Simulation summary

Al3InP4 in P-43m, #215, Ru at the Al position, ordered phase of the alloy by HSE06 → maximum stable charge state, q_max 1 e
MgO2Zn in Pmc21, #26, interstitial Li atom, ordered phase of the alloy by r2SCAN with HSE06 band edges (remark: a lower state may be missing) → maximum stable charge state, q_max 1 e, lowest stable net charge 0.00 e